Crystal	System	Theory	Remark	Result
V_O in a-In-Ga-Zn-O (In:Ga:Zn = 3:1:1)	independent structural model 7 with 168 atoms	DD-PBE0 + transition-state theory with r²SCAN prefactors	a learned potential made the glass; not checked against measurements; the highest saddle's energy is only estimated; corrected for the glass's own relaxation	log10 of the defect's diffusivity in cm²/s (at 300 °C, Fermi level at the conduction band minimum, with trapping at charge 0) -9.2
isolated neutral Os–Au atom pair	lowest electronic state found, classical scattering, repulsive part of the potential, vs. center-of-mass energy	scalar-relativistic Hartree-Fock	not checked against measurements	momentum-transfer cross section (at 100 eV) 5.67 Å²; momentum-transfer cross section (at 300 eV) 3.74 Å²; momentum-transfer cross section (at 1000 eV) 2.26 Å²; momentum-transfer cross section (at 3000 eV) 1.33 Å²